Computed values

PBE gives GaAlN2 (Pmn2_1) a highest zone-centre vibration of the computed cell of 698.7 cm⁻¹. PBEsol predicts that the WTiTe8(110) surface (P422) (9.1 Å film) has a surface energy of 0.2 J/m². RPBE predicts that a (110) film of AlSb (about 9 Å thick, with P for the outermost Sb) has an ionization potential of 4.9 eV. r2SCAN gives neutral interstitial Ag (Ag_i) in silver thioarsenate (P-43m) (32-atom cell) a largest shift of a host atom of 1.338 Å.